Crystal  Method  Remark  Result
Fm-3m ErAs(100) on Fm-3m Li2Te(111)  r²SCAN+rVV10  this method failed a lab check: work of separation  work of separation 0.67 J/m²
Cc Cu2GeS3(010) on F-43m InP(110)  r²SCAN+rVV10  -  work of separation 0.72 J/m²; shortest distance across 2.16 Å; interface dipole 0.81 eV